Computed values

At the r2SCAN meta-GGA level, a Zn atom (bonded to 4 O; 2.43 Å from the defect) at an O vacancy holding one H (charge -1; as H on metal; the missing O was bonded to 2 In, 1 Ga and 1 Zn; nearest metals In at 1.7 Å, Ga at 2.0 Å, In at 2.4 Å, Zn at 2.7 Å and Zn at 3.4 Å) in amorphous InGaZnO4 of low density (4.75 g/cm³) (remark: such values missed their lab check; a learned potential made the glass; it may ionize in a larger cell; metals trap two of the electrons, and in HSE06 such forms are almost never as stable as charge +1) shows a ⁶⁷Zn NQCC (C_Q) of 25.5 MHz and an EFG tensor asymmetry of 0.70.